According to DFT-PBEsol, CoNi2Si6 [Immm] (-1.5% biaxial strain in the (001) plane, other dimensions held) has a mean nearest-neighbour distance of 2.280 angstrom, a min. Si–1NN distance of 2.277 angstrom and a first-shell Si bond distance (max.) of 2.311 angstrom.
At the DFT-PBEsol level, Hf3Nb2Cr3N8 [Pm] (+1.5% biaxial strain in the (100) plane) shows a calculated bandgap energy of 0.00 eV.
According to DFT-PBEsol, Fe2SSe [P-6m2] has a calculated density of 7.279 g/cm3, a mean nearest-neighbour distance of 2.307 angstrom, a unit-cell edge length a of 3.365 angstrom, a length of lattice vector c of 5.180 angstrom and an average nearest-neighbor distance at the 8-coordinate Fe site of 2.400 angstrom.
At the LAK level, La2AgZnSb4 [P-4m2] shows a DOS within ~0.2 eV of EF of 0.180 states/eV per atom.
According to DFT-PBE, NiCoO2 [R-3m] (on the lattice of PtCoO2) has a mean nearest-neighbour distance of 1.945 angstrom and an average nearest-neighbor distance at the 2-coordinate Ni site of 1.944 angstrom.
According to MACE-MPA-0 (machine-learned potential), Li4Au2GaPb [R3m] (-3% biaxial strain in the (10-10) plane) has a mean atomic volume of 16.5 Å³ per atom.
According to SevenNet-0 (machine-learned potential), Ti2NbTa2C5 [C2/m] (+2.25% biaxial strain in the (100) plane) has a ΔE vs. the undeformed cell of 14.90 meV atom⁻¹ and a mean biaxial stress (tension positive) of 9.685 GPa.
According to DFT-PBE, Pd2Ni2SiGe3 [Pm] (+3.6% biaxial strain in the (001) plane) has a first-shell Ge bond distance (max.) of 2.894 angstrom and a strain along the (001) plane normal of -4.206 %.
According to MACE-MPA-0 (machine-learned potential), In4NSb3 [P-4m2] has a mean atomic volume of 29.8 Å³ per atom.
At the DFT-PBE level, Zn5S3Te2 [R3m] shows a lowest optical-branch frequency at the BZ center (negative for an imaginary mode) of 32.17 cm^-1.
According to DFT-PBEsol, W4Cr [R-3m] has a mean atomic volume of 14.9 Å³ per atom.
At the DFT-PBEsol level, cubic trilithium bismuthide shows an E_form of -0.57 eV atom⁻¹. Experimentally, it has a formation enthalpy of -234 kJ/mol.
According to PET-MAD-S 1.6 (machine-learned potential), normal spinel magnesium orthostannate [Fd-3m] has a mean atomic volume of 11.3 Å³ per atom.
At the DFT-PBEsol level, RbAlH4 [I-4m2] shows an E_form of -0.17 eV atom⁻¹.
According to DFT-PBEsol, rhombohedral BiAlO3 has an E_form of -2.16 eV atom⁻¹.
At the MACE-MPA-0 (machine-learned potential) level, BiAlAsSb [R3m] (remark: without LO-TO splitting) shows a highest optical phonon frequency at Γ of 184 cm^-1.
At the DFT-PBEsol level, ScPb2NbO6 [Pmm2] (remark: doubtful) shows an electron band mass of 0.90 m₀.
According to DFT-r2SCAN, Ni2Tc2O7 [I4_1/amd] has a maximum local spin moment of 1.680 μB.
At the PET-OMat-S (machine-learned potential) level, ZrMoN2 [R-3m] (+6.75% shear strain between [0001] and [11-20]) shows a ΔE vs. the undeformed cell of 29.60 meV atom⁻¹ and a shear stress τ of 12.73 GPa.
According to DFT-r2SCAN, NaLaZr2O6 [Imm2] has a unit-cell edge length a of 5.808 angstrom, a lattice parameter b of 8.095 angstrom, a length of lattice vector c of 5.752 angstrom, a calculated density of 5.408 g/cm3 and a mean nearest-neighbour distance of 2.149 angstrom.
At the PBE+U level, rhombohedral ferric fluoride (-1.5% biaxial strain in the (0001) plane) shows a total magnetic moment per atom of 0.00 μB/atom.
At the MACE-MPA-0 (machine-learned potential) level, Ag5CuSn2 [Pmm2] shows a Hill-averaged shear modulus GH of 17.93 GPa and a VRH Young's modulus of 49.46 GPa.
At the DFT-PBE level, NbWO5 [I4mm] (at 20 GPa) shows a mean atomic volume of 13.8 Å³ per atom.
According to PET-OMat-S (machine-learned potential), RuPtNi2Ge4 [Pm] (+0.75% biaxial strain in the (010) plane) has a mean atomic volume of 14.8 Å³ per atom.